With DFT (r2SCAN), we obtain for Sc$_{10}$In$_{3}$Te$_{3}$ (P$\bar{6}$2m, No. 189) a shear modulus of 47 GPa and a Young's modulus of 116 GPa. Calculations on Cs$_{2}$Ce$_{2}$Te$_{5}$ (Cmce, No. 64) with r²SCAN+rVV10 yield a volume of 38.0 Å³/atom. With DFT (r2SCAN), we obtain for the (100) surface of La3BiO6 (I213) a surface energy of 1.22 J/m2. With MPB, on r²SCAN+rVV10 with the gap of HSE06, we obtain for Bi(N$_{3}$)$_{3}$ (bismuth triazide) (P$\bar{1}$, No. 2) a shortest wavelength at which a waveguide's dispersion is anomalous of 748 nm.